Computed values

We ran r2SCAN on interfacial germanium impurity on silicon lattice sites, TiSi(101) on Si(001) (1.69×10¹⁴ per cm²) (remark: an idealized interface; this method failed its lab check) and found that its electron barrier height is 0.43 eV and its p-type Schottky barrier height is 0.35 eV.

We ran r2SCAN on largely disordered SrTa on amorphous HfO2 with 2 O/nm² between them (remark: a learned potential made the glass; this method failed its lab check) and found that its effective work function of the metal on the dielectric is 3.286 eV.

We ran r²SCAN+rVV10 on P21/c ZrO2(11-1) on P21/c Ba3As14(001) and found that its W_sep is 0.35 J/m2, its closest atomic contact across the interface is 1.90 angstrom and its interface dipole potential is -0.19 eV.

We ran HSE06 + SOC on Si0.3125Ge0.59375Sn0.09375/Ge on a (001) Ge substrate and found that its conduction band offset of Ge with respect to Si0.3125Ge0.59375Sn0.09375 is -0.012 eV, its valence band offset of Si0.3125Ge0.59375Sn0.09375 with respect to Ge is -0.109 eV, its calculated E_g(Si0.3125Ge0.59375Sn0.09375) is 0.838 eV and its calculated E_g(Ge) is 0.716 eV.

When MoSi2(101) on Ba3W2O9(11-20) is calculated with r²SCAN+rVV10 with HSE06 band edges (remark: this method failed a lab check: a barrier's change between two metals on one substrate), the n-type Schottky barrier height is 1.54 eV and the p-type Schottky barrier height is 3.38 eV.

When ZnTe/AlAsSb (75% Sb) on a (110) GaSb substrate is calculated with HSE06 + SOC (remark: this method failed a lab check: barrier for electrons), the conduction band offset of AlAs0.25Sb0.75 with respect to ZnTe is -0.174 eV.

When P(010) on GaAs(110) is calculated with r²SCAN+rVV10, the W_sep is 0.27 J/m2, the closest atomic contact across the interface is 3.43 angstrom and the interface dipole potential is 0.09 eV.

We ran a dielectric-dependent hybrid + SOC on β-In0.25Ga1.75O3/β-Ga2O3 on β-Ga2O3(010) and found that its conduction band offset of β-Ga2O3 with respect to β-In0.25Ga1.75O3 is 0.237 eV, its calculated E_g(β-In0.25Ga1.75O3) is 4.846 eV and its calculated E_g(β-Ga2O3) is 5.041 eV.

When the CdSnP2(110)/InP(110) heterointerface is calculated with HSE06 (remark: not checked against measurements), the valence band offset of CdSnP2 with respect to InP is 0.03 eV and the conduction band offset of CdSnP2 with respect to InP is -0.15 eV.

When Mo2N(100) on GeSe(100) is calculated with r²SCAN+rVV10, the closest atomic contact across the interface is 2.52 angstrom and the interface dipole potential is -0.03 eV.

We ran r²SCAN+rVV10 with HSE06 band edges on Mn3Ga(112) on Mg2PN3(100) (remark: this method failed a lab check: a barrier's change between two metals on one substrate) and found that its n-type Schottky barrier height is 2.82 eV and its p-type Schottky barrier height is 2.33 eV.

We ran r²SCAN+rVV10 on the InAs(100)/AlInAs2(001) [zincblende (100)] heterointerface, coincidence cell 4 (remark: not checked against measurements) and found that its valence band offset of InAs with respect to AlInAs2 is 0.15 eV and its conduction band offset of InAs with respect to AlInAs2 is -0.95 eV.

We ran r²SCAN with HSE06 band edges on Pt3Zn on 6H-SiC(000-1) (remark: this method failed its lab check) and found that its n-type Schottky barrier height is 0.83 eV and its p-type Schottky barrier height is 2.08 eV.

When an amorphous BO0.33N0.78 gate dielectric on Si is calculated with dielectric-dependent PBE0 (remark: a learned potential made the glass; this method failed its lab check), the calculated insulator bandgap E_g is 6.172 eV.

When Ga(010) on top of B-terminated ReB2(0001) (rhenium diboride type) is calculated with r²SCAN+rVV10, the W_sep is 1.60 J/m2, the adhesion energy W_ad (capped at twice the metal's surface energy) is 1.60 J/m2 and the metal–substrate distance is 2.06 angstrom.

When PtIn2 on β-Ga2O3(001) is calculated with r2SCAN, the specific interface energy γ_i is 1.39 J/m2.